[HSE06] BeCdGe2P4 in I-4: theoretical minimum direct energy gap = 2.01 eV, density ρ = 4.08 g/cm3, energy relative to competing phases = 46 meV per atom
[r2SCAN+rVV10] rhombohedral Th3O4S in R-3m: theoretical minimum direct energy gap = 0.48 eV
[HSE06] Mg2HgTe3 in Cc: theoretical minimum direct energy gap = 2.07 eV, theoretical E_g^SOC = 1.79 eV
[HSE06] Mg2Zr2(TeO6)(BO3)2 in C2: theoretical minimum direct energy gap = 5.40 eV, theoretical E_g^SOC = 5.17 eV
[HSE06] orthorhombic ordered Mg0.8Cd0.2S in Cmc21: theoretical minimum direct energy gap = 3.94 eV
[r2SCAN+U] delafossite YCuO2 in R-3m: theoretical minimum direct energy gap = 3.47 eV, theoretical E_g^SOC = 3.28 eV [lab value: YCuO2 (phase not stated): optical gap = 3.5 eV]
[HSE06] Ruddlesden-Popper strontium orthotitanate in I4/mmm: theoretical minimum direct energy gap = 3.71 eV
[PBEsol] monoclinic Sb2O9S2 in C2: theoretical minimum direct energy gap = 3.25 eV, theoretical E_g^SOC = 3.06 eV
[HSE06] monoclinic YGeSiH4BrF2 in P2/m: theoretical minimum direct energy gap = 3.28 eV, theoretical E_g^SOC = 3.28 eV
[HSE06] orthorhombic Mg2SrN2 in Pnma: theoretical minimum direct energy gap = 3.15 eV, density ρ = 3.91 g/cm3, energy relative to competing phases = 47 meV per atom
[HSE06] trigonal GaLiGeSi4As2 in P3m1: theoretical minimum direct energy gap = 0.30 eV
[r²SCAN] Y4Al4O11 in P1: theoretical minimum direct energy gap = 2.46 eV
[HSE06] orthorhombic ZnCd2S3 in Imm2: theoretical minimum direct energy gap = 2.37 eV
[HSE06] Ca2BiTaO6 in P21: theoretical minimum direct energy gap = 4.71 eV
[r2SCAN+D4] rhombohedral platinum diselenide in R-3m: theoretical minimum direct energy gap = 0.96 eV
[HSE06] orthorhombic NbTlSe3 in Cmc21: theoretical minimum direct energy gap = 0.53 eV